[r2SCAN+rVV10] K₂MnP₂S₆ (P2₁/c), (001) surface, terminated by 2 S over P: moment within spheres of topmost atoms (Mn) = 4.33 μB
[r2SCAN+U] CrMn₂O₆Sb (P2₁/c), (010) surface, terminated by 2 O over MnO: moment within spheres of topmost atoms (Mn) = 4.10 μB, moment within spheres of topmost atoms (Cr) = 2.29 μB
[r2SCAN+U] Ba2VO4 (P21/c), (001) surface, ending in Ba over O (remark: The ionisation energy lies outside the usual range, so it may be wrong): moment within spheres of topmost atoms (V) = 0.67 μB
[DFT-r2SCAN] Y2MgFeC (P4/mmm), (110) surface, ending in half a plane of Y over MgFeC: moment within spheres of topmost atoms (Fe) = 2.17 μB
[DFT-r2SCAN] β-CuNa₂O₇P₂, (100) surface, terminated by Na over O: moment within spheres of topmost atoms (Cu) = 0.69 μB
[DFT-r2SCAN] marcasite-type NiSe₂ (Pnnm), (100) surface, terminated by a half-occupied layer of Ni over Se: moment within spheres of topmost atoms (Ni) = 0.15 μB
[r2SCAN+U] Mg₃O₄V (P2/c), (121) surface, terminated by Mg3O4V over Mg3O4V: moment within spheres of topmost atoms (V) = 2.21 μB
[r2SCAN+U] β-B₄NiO₇, (010) surface, terminated by O over 2 B (out of B₂O₄), Ni, 4 O (out of B₂O₄) and 2 O: moment within spheres of topmost atoms (Ni) = 1.70 μB